According to r²SCAN+D3(BJ), monoclinic Sc<sub>2</sub>NbSbO<sub>8</sub> [Cm, monoclinic] (remark: doubtful: it includes the strain energy of another functional's geometry) has an energy of formation of -2.92 eV per atom.
According to DFT (PBEsol), monoclinic YLaSi<sub>2</sub>O<sub>7</sub> [C2, monoclinic] (using the YLuSi<sub>2</sub>O<sub>7</sub> cell parameters) has a hole mass (harmonic mean over directions) of 1.345 m_e.
According to PET-MAD-S 1.6 (machine-learned potential), orthorhombic lanthanum gallate (LaGaO<sub>3</sub>) [Imma, orthorhombic] (biaxial ε<sub>∥</sub> = +0.75%, (010) plane) has an energy relative to the unstrained cell of 1.332 meV/atom and a mean in-plane stress, positive in tension of 2.366 GPa.
At the DFT-LDA level, hexagonal tin carbide (SnC) [P6<sub>3</sub>/mmc, hexagonal] shows a volume of 19.6 Å³ per atom.
At the DFT (PBE) level, Ga4AlAs5 [Cm] shows a volume of 23.7 Å³ per atom.
According to MACE-MPA-0 (machine-learned potential), rhombohedral CdNiO<sub>2</sub> [R-3m, rhombohedral] has an elastic constant C44 of 78.56 GPa, a Poisson's ratio (Hill average) of 0.300, a longitudinal speed of sound in a polycrystal of 6.198 km/s, a transverse speed of sound in a polycrystal of 3.312 km/s and an elastic Debye temperature of 489.0 K.
Experimentally, unstrained NaNbO3 (Pbcm) has a band gap of 3.48 eV. According to HSE06@PBE, T1-phase sodium niobium oxide (biaxial ε<sub>∥</sub> = -3%, (001) plane) has a theoretical band gap of 3.65 eV.
According to DFT-LDA, trigonal GaB<sub>2</sub>N<sub>2</sub>P [P3m1, trigonal] (at a pressure of 8 GPa) has a theoretical band gap of 0.61 eV.
According to DFT (PBEsol), hexagonal PtAu [P-6m2, hexagonal] (uniaxial strain ∥ [0001]: +0.5%) has a density of states within about 0.2 eV of the Fermi level of 0.511 states/eV per atom, a mean Fermi velocity of 7.239 10⁵ m/s, an energy relative to the unstrained cell of 0.343 meV/atom and a uniaxial stress, positive in tension of 1.066 GPa.
At the DFT-LDA level, tetragonal tungsten diarsenide (WAs<sub>2</sub>) [I4/mmm, tetragonal] shows a density of states within about 0.2 eV of the Fermi level of 0.625 states/eV per atom and a mean Fermi velocity of 5.646 10⁵ m/s.
At the MACE-MPA-0 (machine-learned potential) level, orthorhombic Nb<sub>4</sub>CN<sub>3</sub> [Cmmm, orthorhombic] ([001], [100] shear strain component = +3%) shows an energy relative to the unstrained cell of 2.105 meV/atom and a shear stress of 2.898 GPa.
According to DFT (PBEsol), rhombohedral MgZnSn<sub>2</sub>O<sub>6</sub> [R3, rhombohedral] has a volume of 11.4 Å³ per atom.